Calculated properties

Q: What does r2SCAN give for monoclinic O6Pb2TiZr (space group Cm, monoclinic) (remark: without LO-TO splitting)?
A: The top optical phonon is 718 cm-1.

Task: estimate the r2SCAN result for zircon-type O4PrV.
Answer: electron Frohlich coupling 2.69, electron polaron binding 168 meV, electron polaron mass 1.9 m_e, hole Frohlich coupling 6.27 and mean longitudinal polar phonon 60 meV